DFT results

Ba3AlN3 (space group P63/m), neutral Ba vacancy, 42-atom cell by HSE06 → calculated gap between filled and empty levels 0.117 eV, largest spin moment on one atom 0.640 μB